First-principles data

Ca11GaSb9 in Iba2 by r²SCAN with spin–orbit coupling → valence spin splitting 5 meV, valence spin splitting coefficient α 0.07 eV Å, conduction spin splitting 5 meV
RbAgIBr6 in Imm2 by r²SCAN+rVV10 → electron mass within layers 1.6 m_e, electron density of states mass 2.1 m_e, effective density of conduction states at 300 K 7.7e+19 per cm³, distance to the next conduction band of its spin 0.77 eV, hole mass 3.5 m_e, hole mass within layers 3.0 m_e
Li2Be2S3 in C2/c by r2SCAN → mean Bader charge (Li) 0.90 e, mean Bader charge (Be) 1.68 e, mean Bader charge (S) -1.72 e
EuTaO4 in C2/c by r2SCAN → magnetisation 0.92 T
LiTl4Np3Te8 in R-3m by r²SCAN+rVV10 → magnetisation 0.22 T, spin polarisation at Fermi level 81 %
Mn(H2SO4)2(HSO4)2 in P21/c by r²SCAN+U+rVV10 shifted to the HSE06 gap → refractive index at long wavelengths 1.57, electronic permittivity 2.47, refractive index at 589 nm 1.58, birefringence at long wavelengths 0.061, birefringence at 589 nm 0.063, Abbe number 83
SrCaBiI in R-3m by r²SCAN+rVV10 → field gradient Vzz (I) -4.58 ×10²¹ V/m², field gradient's asymmetry (I) 0.00, quadrupole coupling size (I) 76.2 MHz, highest NQR line (I) 22.9 MHz
Ba2PdZn4Ga3 in P-4m2 by r2SCAN → volume 22 Å³ per atom
CaPdGe in Pnma by r2SCAN → states at the Fermi level per eV per atom of its element (Ca 3d) 0.33, states at the Fermi level per eV per atom of its element (Pd 4d) 0.27, states at the Fermi level per eV per atom of its element (Ge 4s) 0.040, states at the Fermi level per eV per atom of its element (Ge 4p) 0.70
C8H7N3S2 in P212121 by r²SCAN+rVV10 → electrons per atom (filled shells, S 3p) 4.4, band centre from the valence band top (filled shells, S 3p) -1.62 eV
Sn4TeSe4 in I4/m by r²SCAN+rVV10 → reflectance (450 nm) 55 %, reflectance (550 nm) 55 %, reflectance (633 nm) 47 %, reflectance (650 nm) 45 %
Mg2Ni3Ga in P63/mmc by r2SCAN → field gradient Vzz (Mg) -0.62 ×10²¹ V/m², field gradient's asymmetry (Mg) 0.00, quadrupole coupling size (Mg) 2.99 MHz, highest NQR line (Mg) 0.896 MHz, field gradient Vzz (Ni) -4.14 ×10²¹ V/m², field gradient's asymmetry (Ni) 0.52